Calculated properties

1. Al adatom on fcc Al(311), larger periodic cell containing 132 sites, ideal bulk-truncated surface: r²SCAN (remark: not checked against measurements) formation energy (against the bulk) 0.29 eV
2. Ir(cyclo[CH2CHCHCHCHCH])(MeCp) adsorbed on Ir(111): r²SCAN+rVV10//rev-vdW-DF2 (remark: the same calculation in rev-vdW-DF2 missed its lab check) formation energy (against Ir(s), CH4(g) and H2(g)) 11.08 eV
3. CH3CH(CH3)N on Al/Ni-terminated NiAl(110): rev-vdW-DF2 (remark: this method missed its lab check) formation energy (against CH4(g), NH3(g) and H2(g)) 1.47 eV
4. CH3N(CH2)NH2 adsorbed on Ni(111): RPBE//rev-vdW-DF2 (remark: the same calculation in rev-vdW-DF2 missed its lab check) formation energy (against CH4(g), NH3(g) and H2(g)) 4.24 eV
5. O2 as a molecular interstitial in an amorphous oxide with cation composition In:Zn = 2:1, adjacent to a void, where the charge 0 state is a triplet O2 molecule with no metal bound to either O, Fermi energy at the conduction band edge, relative to gaseous O2: HSE06 (relaxed in HSE06) (remark: a learned potential made the glass; not checked against measurements, and a related check on crystals missed; without dispersion; one site in one model) formation energy (charge 0) 1.54 eV, formation energy (charge -1) 0.71 eV, formation energy (charge -2) 0.48 eV
6. Mo(cyclo[CCHCHCHCHCH]) adsorbed at the (111) face of Mo: RPBE//rev-vdW-DF2 (remark: the same calculation in rev-vdW-DF2 missed its lab check) formation energy (against Mo(s), CH4(g) and H2(g)) 6.62 eV
7. HfCl on Hf/N-terminated HfN(100): RPBE//rev-vdW-DF2 (remark: the same calculation in rev-vdW-DF2 missed its lab check) formation energy (against Hf(s), HCl(g) and H2(g)) -0.31 eV
8. H_i in the interfacial region of Si4O5N2 on Si(001), 2.5 Å into the Si from interface 2, bonded to 2 Si at charge +1, bonded to 1 Si at charge -1, Fermi level at the VBM of Si, against H2 molecules: HISS (remark: one site in one model; its depth differs with its charge; not checked against measurements) formation energy (charge +1) 0.32 eV, formation energy (charge -1) 2.29 eV
9. CH3CH2CH2CH2/Rh(211) adsorption system: RPBE//rev-vdW-DF2 (remark: the same calculation in rev-vdW-DF2 missed its lab check) formation energy (against CH4(g) and H2(g)) 3.05 eV
10. H_i near the a-HfO2/a-InGaZnO4 interface, site in a-InGaZnO4 at 1.0 Å from interface no. 1, bound to 1 O in the +1 state and to 1 In plus 1 Zn in the -1 state, Fermi energy at the a-InGaZnO4 valence band edge, vs. H2 molecules: HISS (remark: one site in one model; not checked against measurements) formation energy (charge +1) -3.86 eV, formation energy (charge -1) 4.13 eV
11. C2 adsorbed on CN-precovered Ru(0001) with 3.9 CN per nm², surface cell area 1.02 nm²: r²SCAN+rVV10//rev-vdW-DF2 (remark: the same calculation in rev-vdW-DF2 missed its lab check on clean surfaces) formation energy (against CH4(g) and H2(g)) 3.89 eV, change in adsorption energy from the clean surface (positive if weaker) 0.75 eV
12. amorphous gallium zinc oxide (Ga:Zn = 1:2 in atomic ratio) with interstitial oxygen, at a site where it rests at charge 0 as a peroxide ion, with O bonded to Zn at 1.97 Å, Zn at 2.04 Å, Zn at 2.20 Å, and O bonded to Zn at 2.01 Å, Ga at 2.20 Å, Zn at 2.50 Å, Fermi level at the conduction band minimum, against ½O2: HSE (remark: a learned potential made the glass; not checked against measurements, and a related check on crystals missed; one site in one model) formation energy (charge 0) 0.42 eV
13. Al(EtCp)Cl adsorbed on Al-terminated RuAl(100): optB88-vdW//rev-vdW-DF2 (remark: the same calculation in rev-vdW-DF2 missed its lab check) formation energy (against Al(s), CH4(g), HCl(g) and H2(g)) 4.27 eV
14. atomic Si adsorbed on Ru/Si-terminated CsCl-type RuSi(110): RPBE//rev-vdW-DF2 (remark: the same calculation in rev-vdW-DF2 missed its lab check) formation energy (against SiH4(g) and H2(g)) 0.26 eV
15. CCCHCHCHCHCO/Cu(111) adsorption system: optB88-vdW//rev-vdW-DF2 (remark: the same calculation in rev-vdW-DF2 missed its lab check) formation energy (against CH4(g), H2O(g) and H2(g)) 10.49 eV
16. Al(CH3O)Cl adsorbed on Al-terminated Al3Ta(110): rev-vdW-DF2 (remark: this method missed its lab check) formation energy (against Al(s), CH4(g), H2O(g), HCl(g) and H2(g)) -2.26 eV
17. a-InGaZnO4:F_i, fluoride site at q = -1, bond lengths F–Zn 1.96 and 2.38 Å, F–In 2.11 Å, EF at the CBM, referenced to ½F2: HSE06 (relaxed in HSE06) (remark: a learned potential made the glass; not checked against measurements; one site in one model) formation energy (charge -1) -3.00 eV
18. Co(CH2CHCH2)(CO) adsorbed on Co/Si-terminated CoSi2(110): optB88-vdW//rev-vdW-DF2 (remark: the same calculation in rev-vdW-DF2 missed its lab check) formation energy (against Co(s), CH4(g), H2O(g) and H2(g)) 3.43 eV
19. interstitial F in amorphous Ga2O3, at a site where it rests at charge -1 as a fluoride ion, with F bonded to Ga at 2.05 Å, Ga at 2.05 Å, Fermi level at the conduction band minimum, against ½F2: r²SCAN (remark: a learned potential made the glass; not checked against measurements; one site in one model) formation energy (charge -1) -3.34 eV
20. interstitial O2 in a-InGaZnO with In:Ga:Zn = 3:2:1, EF at CBM, vs. O2(g), site bordering a void, molecular O2 with S = 1 for q = 0, one O without metal bonds, the other with O–In bond length 2.58 Å: HISS (remark: a learned potential made the glass; not checked against measurements, and a related check on crystals missed; without dispersion; one site in one model) formation energy (charge 0) 1.03 eV, formation energy (charge -1) -0.03 eV, formation energy (charge -2) -0.80 eV
21. O2 as a molecular interstitial in an amorphous oxide with cation composition In:Ga = 2:1, adjacent to a void, where the charge 0 state is a triplet O2 molecule with no metal bound to either O, Fermi energy at the conduction band edge, relative to gaseous O2: r²SCAN (remark: a learned potential made the glass; not checked against measurements, and a related check on crystals missed; without dispersion; one site in one model; in a larger cell the conduction band may take its electrons) formation energy (charge -2) 0.74 eV
22. F dopant at the O site of amorphous In-Ga-O with cation ratio In:Ga = 1:1, O site with d(O–Ga) = 2.02 Å and d(O–In) = 2.09, 2.17, 2.33 Å in the defect-free cell, εF at CBM, μ = ½E(F2) and ½E(O2): HISS (remark: a learned potential made the glass; not checked against measurements; one site in one model; the ion has left its site, so it's more like an interstitial near a neutral vacancy) formation energy (charge -1) -0.26 eV
23. fluorine incorporated in place of oxygen in an amorphous oxide of In, Ga and Zn in the atomic ratio 3:1:1, mean over 3 sites with 3 In around the defect's anion, Fermi level at the conduction band minimum, against ½F2 and ½O2: HSE (remark: a learned potential made the glass; not checked against measurements; some sites trap no further electrons) formation energy (charge +1) -1.41 eV
24. Ni(cyclo[CCHCHCHCH]) adsorbed on Ni-terminated δ-Ni2Si(100) (axes b < a < c): rev-vdW-DF2 (remark: this method missed its lab check) formation energy (against Ni(s), CH4(g) and H2(g)) 5.05 eV
25. CH3C(CH3)N adsorbed on Al-terminated theta-CuAl2(001): rev-vdW-DF2 (remark: this method missed its lab check) formation energy (against CH4(g), NH3(g) and H2(g)) 1.47 eV
26. single water molecule incorporated molecularly or as two hydroxyl groups in amorphous indium gallium zinc oxide (In:Ga:Zn = 1:3:2), at a site beside a void where it rests at charge 0 as two hydroxyls, with O bonded to Ga at 1.89 Å, Zn at 2.00 Å, Zn at 2.28 Å, and O bonded to Ga at 1.94 Å, Zn at 1.99 Å, Fermi level at the conduction band minimum, against water vapour: DD-PBE0 (remark: a learned potential made the glass; not checked against measurements, and a related check on crystals missed; without dispersion; one site in one model) formation energy (charge 0) -1.10 eV
27. Ti(C2H4)CpCl2 adsorbed on Al-terminated γ-TiAl(110): optB88-vdW//rev-vdW-DF2 (remark: the same calculation in rev-vdW-DF2 missed its lab check) formation energy (against Ti(s), CH4(g), HCl(g) and H2(g)) 3.01 eV
28. F dopant at the O site of amorphous In-Ga-O with cation ratio In:Ga = 1:2, relative to half a molecule each of F2 and O2, electron chemical potential at the CBM, O site originally bonded to Ga at 1.86, 1.87 and 2.06 Å: HISS (remark: a learned potential made the glass; not checked against measurements; one site in one model) formation energy (charge +1) -0.29 eV
29. Mo(NH)(CO)* on the Mo/N-terminated β-Mo2N(001) surface: RPBE//rev-vdW-DF2 (remark: the same calculation in rev-vdW-DF2 missed its lab check) formation energy (against Mo(s), CH4(g), H2O(g), NH3(g) and H2(g)) 2.57 eV
30. SiH3SiH2* on ScSi(010) (Sc/Si termination, cell with c < a < b): optB88-vdW//rev-vdW-DF2 (remark: the same calculation in rev-vdW-DF2 missed its lab check) formation energy (against SiH4(g) and H2(g)) -1.72 eV
31. TiF adsorbed on N/Ti-terminated TiN(100): r²SCAN+rVV10//rev-vdW-DF2 (remark: the same calculation in rev-vdW-DF2 missed its lab check) formation energy (against Ti(s), HF(g) and H2(g)) -0.61 eV
32. CH on Ni/Si-terminated NiSi(111) in the presence of preadsorbed silicon (10.4 × 10¹⁴ atoms/cm²), surface cell area 1.16 nm²: r²SCAN+rVV10//rev-vdW-DF2 (remark: the same calculation in rev-vdW-DF2 missed its lab check on clean surfaces) formation energy (against CH4(g) and H2(g)) 0.30 eV, change in adsorption energy from the clean surface (positive if weaker) -0.64 eV